First-principles data

[at 800 nm, r2SCAN carried to HSE06's gap by Miller's rule] Ag1 N1 O3 (R3m, no. 160), wavelength: 800: highest phase-matchable effective SHG coefficient at 800 nm = 6.65 pm/V, NLO FOM d²/n³ (phase-matched, 800 nm) = 6.94 pm²/V², powder-averaged SHG coefficient at 800 nm = 5.38 pm/V, largest second-harmonic d coefficient for all-parallel polarisations at a fundamental wavelength of 800 nm = 8.05 pm/V
[at 800 nm, r2SCAN carried to HSE06's gap by Miller's rule] I1 N1 O6 Rb2 (Pc, no. 7), wavelength: 800: highest phase-matchable effective SHG coefficient at 800 nm = 5.07 pm/V, NLO FOM d²/n³ (phase-matched, 800 nm) = 5.11 pm²/V², powder-averaged SHG coefficient at 800 nm = 4.50 pm/V, largest second-harmonic d coefficient for all-parallel polarisations at a fundamental wavelength of 800 nm = 8.73 pm/V
[at 800 nm, r2SCAN carried to HSE06's gap by Miller's rule] I1 N1 O5 (Cm, no. 8), wavelength: 800: highest phase-matchable effective SHG coefficient at 800 nm = 10.02 pm/V, NLO FOM d²/n³ (phase-matched, 800 nm) = 20.19 pm²/V², powder-averaged SHG coefficient at 800 nm = 10.83 pm/V, largest second-harmonic d coefficient for all-parallel polarisations at a fundamental wavelength of 800 nm = 21.28 pm/V